Formula; Space group; Method; Remark; Mixing energy relative to BaSb2O6 and BaNb2O6 in the P-31m structure [meV atom⁻¹]
NbBaSbO6; P312, no. 149; MACE-MPA-0 (machine-learned potential); doubtful: the cell and its end members may not have kept one structure; 31.84